compound & symmetry & functional & surface formation energy [J/m^2] \\
\hline
CaSr$_2$P$_2$ (100) surface & Pnma, no. 62 & r²SCAN & 0.61 \\